DFT results

Task: estimate the DFT-r2SCAN result for γ-titanium monoaluminide (+1.2% shear deformation between [001] and [110]).
Answer: lowest optical phonon at the zone centre (negative if imaginary) 277.6 cm⁻¹

Q: What does PET-OMat-S (machine-learned potential) give for Sn2Ag [#225]?
A: The formation energy is 0.03 eV per atom.

Task: estimate the DFT-PBEsol result for MoLuN3 [#40].
Answer: bulk modulus 140 GPa

Q: What does DFT (LDA) give for lithium indium disulfide (LiInS2) [#141] (remark: doubtful)?
A: The hole mass (harmonic mean over directions) is 0.651 m_e.